First-principles data

Q: What does r²SCAN+rVV10 give for Hg$_{3}$TeCl$_{4}$ (Pbca)?
A: The chlorine 3p occupation number per atom is 5.6 and the barycentre of the filled part of the Cl 3p band referenced to the valence band edge E$_{v}$ is -1.73 eV.